Computed values

BEEF-vdW run on Ni3In (P63/mmc), Au substituting for In, 1 in 6 finished: DOS within ~0.4 eV of EF = 1.201 states/eV per atom, spin polarization around the Fermi energy = -27.55 %, total spin moment ms of the cell = 4.007 μ_B, largest single-site spin moment (m_max) = 0.255 μ_B
vdW-DF3-opt2 run on SrAuAs (P-6m2), Au-site Hg (site 2 of 2), on 1 of 12 sublattice sites (remark: doubtful: it includes the strain energy of another functional's geometry) finished: substitutional energy = 0.9 eV
MACE-MPA-0 (machine-learned potential) run on BaCaCdAs2 (Cmc21), (100) surface, 4.4 Å film finished: surface energy = 0.7 J/m2
MACE-MPA-0 (machine-learned potential) run on ordered Mg0.25Zn0.75Cu (P4/mmm), neutral missing Cu atom, 32-atom cell, μi = μi(pure element) finished: ΔEf = 0.4 eV